Task: estimate the r2SCAN meta-GGA result for TlSe-type GaInTe2 (biaxially strained by -1% in the (100) plane).
Answer: volume 30.5 Å³ per atom

Q: What does r2SCAN meta-GGA give for PtZn7 [Fm-3m]?
A: The density of states within about 0.2 eV of the Fermi level is 0.216 states/eV per atom.